DFT results

We ran DFT (r2SCAN) on Zn5Si (space group P-62m) and found that its out-of-plane (c-axis) ρλ product is 6.991 10⁻¹⁶ Ω m².